InGaZnO4 [P2/m], Os on Ga's site, Ga and Zn ordered in rows, charge +3, spin 1, about Cs symmetry, nucleus: O with 1 Os at 1.76 Å and 2 Zn at 2.15 Å, 1.76 Å from the atom with the most spin by r²SCAN on HSE06 geometries (remark: in a test radical the isotropic part was over 25% off the all-electron value) -> isotropic ¹⁷O HFCC -10.7 MHz, anisotropic ¹⁷O hyperfine coupling constant b (A∥ = a + 2b) -14.3 MHz
alpha-alumina [R-3c, no. 167], C_Al-V_Al pair, charge 0, spin 1, about C1 symmetry, nucleus: O with 3 Al at 1.87 to 1.99 Å, with the most spin by PBEsol on HSE06 geometries (remark: the ground state is unsure) -> isotropic ¹⁷O HFCC -12.1 MHz, anisotropic ¹⁷O hyperfine coupling constant b (A∥ = a + 2b) -41.7 MHz, eQV_zz/h at the ¹⁷O nucleus -7.38 MHz, net spin within the atom's Voronoi cell 0.545 electrons
monoclinic hafnium oxide, S_O, charge +3, spin 1/2, on the O site with 3 Hf at a mean 2.08 Å, about C1 symmetry, nucleus: O with 3 Hf at 2.06 to 2.15 Å, 2.53 Å from the atom with the most spin by PBEsol on HSE06 geometries (remark: this charge is never the stable one) -> isotropic ¹⁷O HFCC -19.7 MHz, anisotropic ¹⁷O hyperfine coupling constant b (A∥ = a + 2b) -14.8 MHz, eQV_zz/h at the ¹⁷O nucleus 1.25 MHz, net spin within the atom's Voronoi cell 0.097 electrons
HfSiO4 [I41/amd], Si on Hf's site, charge +2, spin 1, about C1 symmetry, nucleus: O with 1 Si at 1.57 Å and 1 Hf at 2.06 Å, 2.85 Å from the atom with the most spin by r²SCAN on HSE06 geometries (remark: a lower, rearranged state exists; in a test radical the isotropic part was over 25% off the all-electron value) -> isotropic ¹⁷O HFCC -10.9 MHz, anisotropic ¹⁷O hyperfine coupling constant b (A∥ = a + 2b) -9.39 MHz
α-quartz silica [P3₂21, no. 154], C_Si-Ge_Si pair, charge +1, spin 1/2, about C1 symmetry, nucleus: O with 2 Si at 1.60 to 1.62 Å, 2.57 Å from the atom with the most spin by r²SCAN on HSE06 geometries (remark: in a test radical the isotropic part was over 25% off the all-electron value) -> isotropic ¹⁷O HFCC -5.77 MHz, anisotropic ¹⁷O hyperfine coupling constant b (A∥ = a + 2b) -12.6 MHz
monoclinic zirconia [P2₁/c, no. 14], V_O-V_Zr pair, charge -1, spin 1/2, on the O site with 3 Zr at a mean 2.09 Å, about C1 symmetry, nucleus: O with 2 Zr at 2.15 to 2.22 Å, with the most spin by PBEsol on HSE06 geometries (remark: this charge is never the stable one) -> isotropic ¹⁷O HFCC -25.3 MHz, anisotropic ¹⁷O hyperfine coupling constant b (A∥ = a + 2b) -106 MHz, eQV_zz/h at the ¹⁷O nucleus -12.1 MHz, net spin within the atom's Voronoi cell 0.735 electrons
A-type lanthanum oxide, C_La, charge +3, spin 1, about C1 symmetry, nucleus: O with 5 La at 2.70 to 2.79 Å and 2 O at 2.94 to 2.99 Å, with the most spin by hybrid DFT (HSE06) (remark: a lower, rearranged state exists; not fully relaxed) -> isotropic ¹⁷O HFCC -19.3 MHz, anisotropic ¹⁷O hyperfine coupling constant b (A∥ = a + 2b) -64.0 MHz, eQV_zz/h at the ¹⁷O nucleus -16.2 MHz, EFG asymmetry (Vxx − Vyy)/Vzz 0.02, net spin within the atom's Voronoi cell 0.913 electrons, site-projected net spin of s character (PAW sphere) 0.012 electrons
wurtzite zinc oxide [P6₃mc, no. 186], N_O-V_Zn pair, charge +1, spin 1, about C1 symmetry, nucleus: O with 1 N at 1.24 Å, part of the defect, 1.24 Å from the atom with the most spin by hybrid DFT (HSE06) -> isotropic ¹⁷O HFCC -36.9 MHz, anisotropic ¹⁷O hyperfine coupling constant b (A∥ = a + 2b) 39.8 MHz, eQV_zz/h at the ¹⁷O nucleus -5.77 MHz, EFG asymmetry (Vxx − Vyy)/Vzz 0.07, net spin within the atom's Voronoi cell 0.858 electrons, site-projected net spin of s character (PAW sphere) 0.014 electrons
HZO (HfZrO₄) [Pc, no. 7], Fe_Hf, polar orthorhombic phase, Hf and Zr in alternate (001) planes, charge +2, spin 2, about C1 symmetry, nucleus: O with 1 Fe at 1.85 Å, 2 Zr at 2.19 to 2.65 Å and 1 Hf at 2.35 Å, 1.85 Å from the atom with the most spin by PBEsol on HSE06 geometries (remark: a lower, rearranged state exists; the ground state is unsure) -> isotropic ¹⁷O HFCC -1.99 MHz, anisotropic ¹⁷O hyperfine coupling constant b (A∥ = a + 2b) 3.76 MHz, eQV_zz/h at the ¹⁷O nucleus -4.85 MHz, net spin within the atom's Voronoi cell 0.117 electrons